Task: estimate the r²SCAN + spin-orbit coupling result for IrCs3F6 [C2/m, no. 12].
Answer: SOC-induced split-off energy of the valence band 0.75 eV, SOC-induced valence-band spin splitting 0.00 meV, valence-band spin-splitting constant 0.00 eV Å, conduction-band spin splitting Δc 0.00 meV and spin-splitting parameter α of the conduction band 0.00 eV Å

Task: estimate the r2SCAN meta-GGA result for RuVNb14 [P4/mmm, no. 123].
Answer: magnetic moment per atom 0.00 μ_B/atom

Task: estimate the r2SCAN meta-GGA result for Rb3CaAs2O6 [P-3m1].
Answer: occupation n_4p per Rb atom 6.0, rubidium 4p band centre (filled states only, Fermi level at zero) -10.02 eV, occupation n_4s per As atom 1.0, arsenic 4s band centre (filled states only, Fermi level at zero) -7.65 eV, occupation n_4p per As atom 1.8 and arsenic 4p band centre (filled states only, Fermi level at zero) -4.07 eV

Q: What does r²SCAN+rVV10 give for HfCrTe4 [P2/m, no. 10]?
A: The bulk modulus B0 is 33 GPa.

Task: estimate the r2SCAN meta-GGA result for GaNb4C2S [P-6m2, no. 187].
Answer: C11 321 GPa, C12 89.7 GPa, C13 153 GPa, C33 293 GPa and C44 139 GPa

Q: What does r²SCAN+rVV10 give for YAg2RbCl6 [R3, no. 146]?
A: The zz component of the Rb electric-field-gradient tensor in its principal axis system is 2.96 ×10²¹ V/m², the EFG asymmetry parameter η at the Rb site is 0.00, the unsigned quadrupole coupling constant (QCC) of Rb is 9.56 MHz, the highest NQR transition frequency for Rb is 4.78 MHz, the zz component of the Y electric-field-gradient tensor in its principal axis system is -0.65 ×10²¹ V/m² and the EFG asymmetry parameter η at the Y site is 0.00.

Q: What does r²SCAN+rVV10 give for Tl6Hg3SeS2 [C2/m, no. 12]?
A: The ⟨ε2^inter⟩ (800–2500 nm) is 2.5.

Q: What does r2SCAN meta-GGA give for spinel MgSc2Se4 [Fd-3m]?
A: The ratio of bulk to shear moduli (K/G) is 2.67, the P-wave velocity VP is 4.80 km s⁻¹, the shear sound velocity is 2.40 km s⁻¹, the Debye velocity is 2.69 km s⁻¹, the Debye temperature (ΘD) is 274 K and the minimum phonon thermal conductivity is 0.63 W m-1 K-1.